Computed values

optB88-vdW//rev-vdW-DF2 predicts that cubic MoZn6 in Fm-3m, #225 (remark: not checked against measurements) has a harmonic enthalpy of formation at 298 K of -0.046 eV/atom.
rev-vdW-DF2 gives monoclinic Zr7P4 in C2/m, #12 (remark: not checked against measurements) a harmonic enthalpy of formation at 298 K (from solid Zr and black phosphorus) of -1.223 eV/atom.
r2SCAN+rVV10//rev-vdW-DF2 predicts that hexagonal ScZn2 in P6_3/mmc, #194 (remark: not checked against measurements; counts from a magnetic state of an element, which rev-vdW-DF2 finds nonmagnetic) has a harmonic enthalpy of formation at 298 K of -0.401 eV/atom.
optB88-vdW//rev-vdW-DF2 gives NiP in Pbca (remark: not checked against measurements) a harmonic enthalpy of formation at 298 K (from solid Ni and black phosphorus) of -0.417 eV/atom.
optB88-vdW//rev-vdW-DF2 predicts that rhombohedral iridium(III) fluoride (IrF3) in R-3c, #167 (remark: not checked against measurements) has a harmonic enthalpy of formation at 298 K (from solid Ir and F2 gas at 1 bar) of -1.434 eV/atom.
r2SCAN+rVV10//rev-vdW-DF2 predicts that rhombohedral platinum(III) bromide (PtBr3) in R-3, #148 (remark: not checked against measurements) has a harmonic enthalpy of formation at 298 K (from solid Pt and Br2 gas at 1 bar) of -0.540 eV/atom.
RPBE//rev-vdW-DF2 predicts that orthorhombic Rh3Si4 in Pnma, #62 has a harmonic enthalpy of formation at 298 K of -0.690 eV/atom.
r2SCAN+rVV10//rev-vdW-DF2 predicts that α-quartz silicon(IV) oxide (remark: not checked against measurements) has a harmonic enthalpy of formation at 298 K (from solid Si and O2 gas at 1 bar) of -3.021 eV/atom.
optB88-vdW//rev-vdW-DF2 gives hexagonal trititanium aluminide (Ti3Al) in P6_3/mmc, #194 a harmonic enthalpy of formation at 298 K of -0.283 eV/atom.
RPBE//rev-vdW-DF2 predicts that trigonal cobaltous bromide (CoBr2) in P-3m1, #164 (remark: not checked against measurements; open d shells are described poorly without a U) has a harmonic enthalpy of formation at 298 K (from solid Co and Br2 gas at 1 bar) of -0.306 eV/atom.
optB88-vdW//rev-vdW-DF2 predicts that tetragonal niobium(IV) oxide (NbO2) in I4_1/a, #88 (remark: not checked against measurements) has a harmonic enthalpy of formation at 298 K (from solid Nb and O2 gas at 1 bar) of -2.801 eV/atom.
rev-vdW-DF2 predicts that orthorhombic Ir2Si in Pnma, #62 has a harmonic enthalpy of formation at 298 K of -0.437 eV/atom.
optB88-vdW//rev-vdW-DF2 predicts that orthorhombic Ta5P3 in Pnma, #62 (remark: not checked against measurements) has a harmonic enthalpy of formation at 298 K (from solid Ta and black phosphorus) of -0.718 eV/atom.
rev-vdW-DF2 gives alpha-aluminum trihydride (remark: not checked against measurements) a harmonic enthalpy of formation at 298 K (from solid Al and H2 gas at 1 bar) of -0.034 eV/atom.
rev-vdW-DF2 predicts that D023 hafnium trialuminide in I4/mmm, #139 has a harmonic enthalpy of formation at 298 K of -0.402 eV/atom.
rev-vdW-DF2 gives orthorhombic Hf2Al3 in Fdd2, #43 a harmonic enthalpy of formation at 298 K of -0.423 eV/atom.